DFT results

| compound | space group | case | method | result |
|---|---|---|---|---|
| LaTi2Rh2 | I4/mmm, tetragonal | neutral titanium vacancy, 25 atoms per supercell | r2SCAN | density of states within about 0.4 eV of the Fermi level 0.917 states/eV per atom |
| CaPd2GeSi | P4/nmm, tetragonal | - | optB88-vdW | density of states within about 0.4 eV of the Fermi level 0.508 states/eV per atom |
| Ta4RhSn | I422, tetragonal | - | BLYP | density of states within about 0.4 eV of the Fermi level 0.881 states/eV per atom |
| GdY2Ag3In3 | Amm2, orthorhombic | - | PET-OMat-S (machine-learned potential) | transverse speed of sound in a polycrystal 1.873 km/s; elastic Debye temperature 217.1 K |